r²SCAN predicts that La2RhIr3Si4 (space group #115) has a plasma frequency of 3.81 eV, a Fermi velocity vF (rms) of 4.28 ×10⁵ m/s, a resistivity–mean free path product (ρλ) of 15.8 ×10⁻¹⁶ Ω m², a min. plasma freq. of 2.12 eV, a maximum plasma frequency of 4.42 eV and a figure of merit ρλ along the optimal transport axis of 12.3 ×10⁻¹⁶ Ω m².

r²SCAN gives SrZnF4 (space group #36) an energy above hull (E_hull) of 15 meV/atom, a cohesive energy of 4.53 eV per atom and a density of 4.64 g/cm³.

r2SCAN+rVV10 predicts that RbTcH2Br8 (space group #12) has a site-projected magnetic moment of Tc of 1.83 μB.

r²SCAN predicts that Sc4NSe2S (space group P2/m) has a mean imaginary part of the interband dielectric function from 800 to 2500 nm of 19.

r²SCAN gives PaHg (space group P-6m2) a Pa 6d orbital occupancy per atom of 3.3, a Pa 6d-band center vs. EF (occupied states) of -1.94 eV, a Pa 5f orbital occupancy per atom of 1.6, a Pa 5f-band center vs. EF (occupied states) of -0.87 eV, a Hg 5d orbital occupancy per atom of 9.9 and a Hg 5d-band center vs. EF (occupied states) of -7.58 eV.

r²SCAN gives BiGaAsO6 (space group #163) a Fermi-level DOS projected onto O 2p orbitals (per eV per O atom) of 0.24.

r2SCAN+U predicts that FeRuO4 (space group #109) has a max. atomic-sphere spin moment ms of 3.89 μB, an average spin splitting within 1 eV below the valence band maximum of 0.140 eV, an average spin splitting in the lowest 1 eV of unoccupied states of 0.060 eV and an energy change from the most favourable altermagnetic order to the most favourable competing order of 38 meV per magnetic atom.

r²SCAN gives Mg14CoGa (space group #38) a cell volume per atom of 21.0 Å³ per atom.

r²SCAN gives Fr2NaAcF6 (space group #225) an energy above hull (E_hull) of 36 meV/atom, a density of 6.36 g/cm³ and a spin-orbit-corrected formation energy per atom of -3.488 eV per atom.

r²SCAN gives Ba2In3Ge (space group Pmm2) a resistivity–mean free path product along the worst axis of 42.6 ×10⁻¹⁶ Ω m².

r²SCAN gives FePt9Ga2 (space group #123) a mean Bader effective charge QB of Fe of 1.07 e, a mean Bader effective charge QB of Pt of -0.34 e and a mean Bader effective charge QB of Ga of 0.99 e.

r²SCAN gives Mg5FeRh6 (space group Immm) a compression modulus of 138 GPa.

r²SCAN gives Cs2RbIF6 (space group #2) a Rb NQCC (absolute value) of 31.6 MHz, a position of the highest-frequency peak in the rubidium NQR spectrum of 16.4 MHz, an electric field gradient (EFG) Vzz at iodine nuclei of -215 ×10²¹ V/m², an EFG asymmetry parameter η at the I site of 0.00, an I NQCC (absolute value) of 3570 MHz and a position of the highest-frequency peak in the iodine NQR spectrum of 1071 MHz.

r²SCAN predicts that PdPt3In (space group #62) has a shortest Pt–In bond length of 2.79 angstrom, a first-neighbor distance r(Pt–Pt) of 2.79 angstrom and a shortest Pd–Pt bond length of 2.80 angstrom.

r²SCAN gives CrAsS (space group #198) an effective mass of electrons of 1.90 mₑ.

r²SCAN gives Rb3IO4 (space group #44) a mean Rb Bader volume of 27.0 Å^3, a mean I Bader volume of 21.4 Å^3 and a mean O Bader volume of 18.0 Å^3.

r2SCAN with spin–orbit coupling gives Sr3CdO4 (space group Cmmm) a bandgap (r2SCAN, SOC included) of 2.70 eV.

r²SCAN gives Mn6GaSnC2 (space group P4/mmm) a density of states at the Fermi level with spin-orbit coupling of 0.44 per eV per atom.

r²SCAN predicts that Hf6FeSi2 (space group #189) has a cell volume per atom of 18.6 Å³ per atom.

r²SCAN predicts that LaYCo2Sn2C (space group #8) has a compression modulus of 95 GPa.

r²SCAN predicts that NpMn2Ge2 (space group I4/mmm) has a C11 of 143 GPa, a C12 of 45.6 GPa, a C13 of 50.1 GPa, a C33 of 157 GPa, a C44 of 70.7 GPa and a C66 of 69.2 GPa.

r2SCAN+U shifted to the HSE06 gap gives K4Ni3O6 (space group #1) a calculated absorption threshold measured from the band-gap energy of 0.05 eV, a threshold energy for direct absorption of 10 per micrometer of 2.43 eV, a 589 nm absorption coefficient due to k-conserving transitions of 0.00 per μm and a photovoltaic efficiency limit of a 0.5 μm film from direct optical transitions of 14.7 %.

GW (G0W0 from HSE06) gives PbS2 (space group I4/mcm) a calculated bandgap of 0.84 eV.

r²SCAN gives Zr5Ti2In5 (space group C2/m) a max. atomic-sphere spin moment ms of 0.94 μB.